At the DFT-HSE06 level, cubic CeRu4P12 (Im-3, no. 204) shows a calculated least direct gap of 0.37 eV. Experiment gives CeRu4P12 (Im-3) a band gap of 0.08 eV (filled skutterudite, NMR).

At the DFT-r2SCAN level, tetragonal LaVNiP2 (I-4m2, no. 119) shows a quadrupole coupling size (V) of 1.10 MHz, a highest NQR line (V) of 0.236 MHz, a field gradient Vzz (Ni) of 1.85 ×10²¹ V/m², a field gradient's asymmetry (Ni) of 0.00, a quadrupole coupling size (Ni) of 7.24 MHz and a highest NQR line (Ni) of 3.62 MHz.